1. T-phase bismuth ferrite, external pressure of 2 GPa: DFT (r2SCAN) largest on-site spin moment 3.924 μB [experiment: BiFeO3 (R3c) at ambient pressure: ordered moment = 3.8 μB (for Fe, approximate)]
2. Li2FeO3 (Cmc21), +1% biaxial strain in the (100) plane: LDA+U largest on-site spin moment 3.338 μB